First-principles data

We ran GAM on La4Y4SnGe3O2 (Amm2) (remark: doubtful: it includes the strain energy of another functional's geometry) and found that its ΔH_mix relative to La2Y2Sn2O (I4/mmm) and La2Y2Ge2O (I4/mmm) is 7.132 meV per atom.